Simulation summary

crystal, symmetry, case, method, remark, result
Ag2CdSnSeS3, Cm, "F on Se's site, in the growth that favours it most", r2SCAN+rVV10 with HSE06 band edges, -, formation energy with Fermi level in mid gap 1.07 eV
Zr2Si0.75Co0.25, I4/mcm, random alloy, r2SCAN, -, mixing energy 37.5 meV/atom; interaction parameter 0.600 eV per shared site; density 6.28 g/cm³; volume above Vegard's law 0.1 %
Sc₃InS₆, R3, "In-on-S antisite defect (In_S), on the 9b lattice site at 0.01, 0.31, 0.1", r2SCAN with HSE06 band edges, further charges may be stable, transition level above valence band (+3/+2) 1.53 eV; transition level below conduction band (+3/+2) 0.87 eV; transition level above valence band (+2/+1) 1.58 eV; transition level below conduction band (+2/+1) 0.82 eV; transition level above valence band (+1/0) 2.38 eV; transition level below conduction band (+1/0) 0.03 eV
rhombohedral tungsten(IV) sulfide, -, W vacancy (V_W), r2SCAN+rVV10 with HSE06 band edges, further charges may be stable, unpaired electrons (charge 0) 0.00; unpaired electrons (charge -1) 1; unpaired electrons (charge -2) 0.00; unpaired electrons (charge -3) 1
(010)-oriented K₂PtTe₂ surface, Immm, "Te termination above K₂Pt, from the bulk band edges", HSE06, -, ionization potential 5.23 eV
SrGa₂O₄ (strontium gallate), P2₁/c, "O self-interstitial (Oᵢ), at the allowed chemical potentials that minimize its formation energy", r2SCAN with HSE06 band edges, further charges may be stable, formation energy with Fermi level at valence band top (charge +1) 1.17 eV; formation energy with Fermi level at valence band top (charge 0) 2.17 eV; formation energy with Fermi level at valence band top (charge -1) 4.62 eV; formation energy with Fermi level at valence band top (charge -2) 7.00 eV
Y₃ScO₆, R3̄, Sc-on-Y antisite defect (Sc_Y), r2SCAN with HSE06 band edges, further charges may be stable, emission width at 300 K (electron capture at charge +1) 0.69 eV
α-quartz silicon(IV) oxide, -, Ge–S complex (Ge_Si–S_O), r2SCAN, the host may rearrange around Ge_Si–S_O(-2), transition level above valence band (-1/-2) 6.01 eV
Pb₃GeO₅, P2₁, "O-site F (F_O), at (0.12, 0.69, 0.89), Wyckoff 2a", r2SCAN with HSE06 band edges, -, emission width at 300 K (hole capture at charge -1) 0.48 eV
ScPSe3S, P-1, self-trapped electron, r2SCAN+rVV10, no self-trapped carrier was found, trapping energy 0.00 eV
Ba₂SrCu, Cmcm, -, r2SCAN+rVV10, -, layer spacing in the crystal 7.17 Å; shortest contact between layers 4.35 Å
PbSn₃Te₄, Pm3̄m, "Pb–Sn exchange defect, charge: 0", r2SCAN+rVV10, -, energy to exchange two nearby atoms -0.03 eV
Sn(IO3)4, P-1, "O vacancy, site 2i at 0.27 0.14 0.55", r2SCAN+rVV10 with HSE06 band edges, further charges may be stable, zero phonon line (electron capture at charge +2) 2.30 eV; relaxation energy (electron capture at charge +2) 1.36 eV; mean phonon energy (electron capture at charge +2) 26 meV; lower bound on the Huang Rhys factor (electron capture at charge +2) 52.0; classical barrier to nonradiative capture (electron capture at charge +2) 0.16 eV; emission peak if radiative (electron capture at charge +2) 0.94 eV
(001)-oriented AgRuO₄ surface, I4₁/a, "2 O termination above AgRu, pattern: 2 of 2 that end so", r2SCAN, -, outer atoms move out from slab middle (O) 0.08 Å
NbPt3, Pmmn, "(001) surface, ending in 2 Pt over NbPt", r2SCAN, -, outer atoms move out from slab middle (Pt) -0.11 Å
ZnRhF₅, C2/c, "F-site Cl (Cl_F), crystallographic site 4e at (0, 0.12, 0.25), synthesis conditions most favoring the defect", r2SCAN with HSE06 band edges, -, formation energy with Fermi level in mid gap 0.58 eV
sapphire (aluminium oxide), -, C–N complex (C_Al–N_O), r2SCAN, C_Al–N_O(-6) can rearrange into a lower defect; C_Al–N_O(-6) has rearranged away from the named sites; some electrons of C_Al–N_O(-6) may be the host's own; C_Al–N_O(-6) may not be converged; the host may rearrange around C_Al–N_O(-6), metastable transition level above valence band (-5/-6) 6.91 eV
(101)-oriented Zr₃TiBi₂ surface, Immm, "Zr termination above Ti and, on the other side, Bi termination above Zr", r2SCAN, -, mean surface energy 1.48 J/m²; mean tensile surface stress averaged over directions 1.5 N/m
(100)-oriented cubic perovskite BaMoO₃ surface, -, BaO termination above MoO₂, r2SCAN, -, work function 1.03 eV
(110)-oriented Ti₂Co₆B surface, Fm3̄m, 2 Co termination above Ti₂Co₂B, r2SCAN, -, work function 4.61 eV
BiZr₄Te₃, Pmmn, -, r2SCAN+rVV10, -, exfoliation energy 31.0 meV/Å²; exfoliation energy 111 meV/atom; layer states at Fermi level 0.55 per eV per atom; layer work function 3.87 eV; layer thickness between outermost nuclei 4.56 Å
Ba3Au2In4, C2/m, "(100) surface, ending in Au over In", r2SCAN, -, work function 3.01 eV
NdCuS₂, P2₁/c, "Nd-site Mg (Mg_Nd), at the allowed chemical potentials that minimize its formation energy", r2SCAN with HSE06 band edges, -, formation energy with Fermi level at valence band top (charge +1) 1.49 eV; formation energy with Fermi level at valence band top (charge -1) 1.83 eV
Ba₃Hf₂O₇, I4/mmm, O self-interstitial (Oᵢ), r2SCAN with HSE06 band edges, -, zero phonon line (hole capture at charge -1) 2.90 eV; relaxation energy (hole capture at charge -1) 2.19 eV; mean phonon energy (hole capture at charge -1) 33 meV; lower bound on the Huang Rhys factor (hole capture at charge -1) 66.8; classical barrier to nonradiative capture (hole capture at charge -1) 0.06 eV
ordered ferroelectric hafnium zirconate, -, "diffusion of interstitial Zn, doubly positive", HSE06, -, migration barrier (along [1 0 0]) 1.64 eV
arsenopyrite-type RuSbTe, P2₁/c, "Te vacancy (V_Te), at the allowed chemical potentials that minimize its formation energy", r2SCAN with HSE06 band edges, further charges may be stable, formation energy with Fermi level at valence band top (charge +2) 2.74 eV; formation energy with Fermi level at valence band top (charge +1) 2.77 eV; formation energy with Fermi level at valence band top (charge 0) 3.12 eV; formation energy with Fermi level at valence band top (charge -2) 4.50 eV
RbDyS₂, R3̄m, "Rb self-interstitial (Rbᵢ), at the allowed chemical potentials that minimize its formation energy", r2SCAN+rVV10 with HSE06 band edges, -, formation energy with Fermi level in mid gap 1.60 eV
NaPO3NH3, P63, "F on O's site, in equilibrium with the phases into which the crystal would decompose", r2SCAN with HSE06 band edges, -, formation energy with Fermi level in mid gap 0.99 eV
PbFCl-type strontium fluoride chloride, -, "Sr-site Tb (Tb_Sr), at the allowed chemical potentials that minimize its formation energy", r2SCAN with HSE06 band edges, further charges may be stable, formation energy with Fermi level in mid gap -1.47 eV
BaGa4O7, Pmn21, "interstitial O, in the growth that favours it most", r2SCAN with HSE06 band edges, further charges may be stable, formation energy with Fermi level at valence band top (charge +1) 0.88 eV; formation energy with Fermi level at valence band top (charge 0) 2.58 eV; formation energy with Fermi level at valence band top (charge -1) 5.34 eV; formation energy with Fermi level at valence band top (charge -2) 7.51 eV
(0001)-oriented GdAuSn surface, P6₃mc, "half a plane of Gd termination above Au and, on the other side, half a plane of Gd termination above Sn", r2SCAN, -, mean surface energy 1.23 J/m²; mean tensile surface stress averaged over directions -0.1 N/m
baddeleyite-type hafnium dioxide, -, Si–H complex (Si_Hf–Hᵢ), HSE06, -, metastable transition level above valence band (+1/0) 4.55 eV; metastable transition level below conduction band (+1/0) 1.14 eV; metastable transition level above valence band (0/-1) 2.38 eV; metastable transition level below conduction band (0/-1) 3.31 eV